[r2SCAN] gallium zinc oxide (amorphous, 1 Ga per 5 Zn), Zn atom (bonded to 4 O; 3.54 Å from the defect) at an O vacancy (charge +2; the missing O was bonded to 4 Zn; nearest metals Zn at 2.1 Å, Zn at 2.3 Å, Zn at 2.3 Å, Zn at 2.4 Å and Zn at 2.9 Å) (remark: such values missed their lab check; a learned potential made the glass; the sign means little, as η is near 1): ⁶⁷Zn quadrupolar coupling constant C_Q = -26.5 MHz, asymmetry parameter of the nuclear quadrupole interaction = 0.91
[RPBE//r2SCAN+rVV10] Ru(0001) (clean surface), H2O adsorbed on a full inhibitor layer of ethanol (bound by EtOH → C2H5O* + ½ H2; 5.7 per nm²), slab cell with a surface area of 1.57 nm² (remark: r2SCAN+rVV10 missed its lab check on layers' densities and losses; includes a rearrangement of the surface): molecular adsorption energy, E(surface + molecule) − E(surface) − E(molecule) = 0.09 eV
[RPBE ΔSCF on r2SCAN+rVV10 geometries] bare Mo(110) slab, surface Mo atom (bonded to 10 Mo, and to N of the adsorbate; 0.1 Å above the adsorbate-free surface's top heavy atom; one of 3 alike) beside intact adsorbed benzotriazole, 0.89 nm⁻² coverage (remark: its lab check passed, but had no case like this): Mo 3d5/2 binding energy (referenced to the Fermi level, calibrated to one measured line) = 227.83 eV, Mo 3d5/2 binding energy shift relative to the substrate peak = -0.07 eV
[HISS] near-interfacial V_O defect containing 2 added H atoms, a-Al₂O₃ on a-In₃GaZn₂O₈, 0.4 Å deep in a-Al₂O₃, measured from interface 1 (remark: one site in one model; shallow levels aren't counted; the passivant doesn't stay bonded at the defect): only stable charge state within the gap of amorphous In₃GaZn₂O₈ = 4 e
[r2SCAN+rVV10] Si₂₂C₂₂O₃₃H₆₆ model of organosilicate glass (SiCOH) with a methyl-to-silicon ratio of 1, reaction Si-CH3 + HCl → Si-Cl + CH4 of one molecule with one Si-CH3 bond, for one representative 1.84 Å Si–C bond, attacked Si coordinated by 3 O and 1 C, leaving C by 3 H and 1 Si, at 109°, 112° and 112° to the breaking bond (remark: this method missed its lab check on reaction energies; the glass is a bond-switching model): Gibbs free energy of reaction at 25 °C with the byproduct released to the gas phase and each gas at 1 bar = -1.00 eV, Gibbs free energy of reaction at 400 °C with the byproduct released to the gas phase and each gas at 1 bar = -0.96 eV, Gibbs free energy of reaction at 900 °C with the byproduct released to the gas phase and each gas at 1 bar = -0.89 eV
[transition-state theory on r2SCAN+rVV10 (no better than guessing on published processes)] bare Ru(0001) versus methylated amorphous SiO2 (a model of SiOCH), with 2.8 Si-CH3 and 1.4 OH per nm², initial uptake of (2,4-dimethylpentadienyl)(ethylcyclopentadienyl)ruthenium after the inhibitor butylphosphonic acid (100 Pa; a layer with a one-molecule gap in each cell wherever it stays, which leaves SiOCH with none), precursor at 10 Pa (remark: this method missed its lab check on sticking probabilities; first steps on ideal surfaces, not a film's selectivity; one patch of a glass that a learned potential made; the slab may have a lower form; this approach missed its lab check on selectivity; uptake on Ru(0001) is rough; uptake on SiOCH may be too low): decadic logarithm of the uptake rate ratio r(Ru(0001))/r(SiOCH) at 250 °C = -18.1
[PBEsol] Ag (Fm3̄m, cubic), Re_Ag defect (remark: it's magnetic in only some functionals; its electronic state is unsure): local magnetic moment of the Re defect atom, positive when parallel to the cell's total moment = 0.00 μ_B
[harmonic transition-state theory on rev-vdW-DF2] Cl loss from SiCl₂* to give SiCl* and Cl* on the Si-terminated (111) facet of C54-type TiSi₂ already carrying 17.6 Si adatoms per nm², lateral cell area: 1.36 nm² (remark: this method missed its lab check on clean surfaces' barriers; the surface itself rearranges; the layer rearranges into a lower form than its reference; the layer has a lower arrangement that the search missed; the search may have missed a lower arrangement of the layer): log10 k_fwd (s⁻¹) at 200 °C = 4.5, log10 k_fwd (s⁻¹) at 300 °C = 5.9, log10 k_fwd (s⁻¹) at 400 °C = 7.0